According to r2SCAN, Nb2WSe2S4 in Cm, #8 has a density of states within about 0.4 eV of the Fermi energy of 0.318 states/eV per atom.

At the N12-SX level, NbW2ReSe8 in Imm2, #44 shows a calculated largest Eg near the Fermi energy of 1.186 eV and a calculated electronic gap between occupied and empty levels of 1.186 eV.

According to HISS, a sheet of CoFCl has an electron affinity (EA) of 3.7 eV.

At the PET-OMat-S (machine-learned potential) level, TaV3Pd4 in I4mm, #107 shows a shear modulus (VRH average) of 33.77 GPa, an E_Hill of 95.37 GPa, a maximum zone-centre vibrational frequency of the computational cell of 251.1 cm^-1, a mixing energy relative to TaPd and VPd in the P4/nmm structure of 17.46 meV per atom, a νH of 0.412 and a longitudinal sound velocity vl (polycrystalline) of 4.639 km/s.

At the PET-OMat-S (machine-learned potential) level, a neutral chlorine monovacancy (site 4 of 5) in Li4CuCl5 in R3m, #160 (40-atom cell, from the pure elements) shows a ΔEf of 4.7 eV.

At the PBE0@PBE level, the (0 1 0) surface plane of RbK2Cl3 in Immm, #71 (6.4 Å film) shows a calculated energy gap of 6.8 eV.

At the r2SCAN+SOC level, a cadmium atom occupying an aluminum lattice site (12-fold site) in YRhAl5 in P4/mmm, #123 (5% Cd) shows a density of states within about 0.4 eV of the Fermi energy of 0.250 states/eV per atom.

According to r2SCAN, Ni3Ga2Al in P-3m1, #164 has an a-axis length of 4.063 Å, a c-axis length of 4.972 Å, a density of 8.000 g/cc, an average nearest-neighbor distance ⟨dNN⟩ of 2.476 Å and a minimum interatomic distance of 2.471 Å.

According to revM11, lead tetragermanate (PbGe4O9) in C2, #5 has a calculated largest Eg near the Fermi energy of 10.12 eV and a calculated electronic gap between occupied and empty levels of 10.12 eV.

At the r2SCAN level, a neutral Cu vacancy in Ag4CuIn3 in P3m1 (32-atom cell) shows an average outward displacement of the defect's nearest neighbors of -0.054 Å.

At the MACE-MPA-0 (machine-learned potential) level, S substituting for N (site 3 of 3) in Nb2Mo3N5 in P-6m2 (1 in 20) shows an energy of substitution of 1.1 eV.

According to PBEsol, a neutral iron monovacancy in Fe2Zn2OTe3 in P2221, #17 (32-atom cell) has a density of states within about 0.4 eV of the Fermi energy of 0.702 states/eV per atom, a spin polarization P close to the Fermi level of -10.37 %, a net spin magnetic moment per cell of 2.711 μB and a largest atomic spin magnetic moment of 2.713 μB.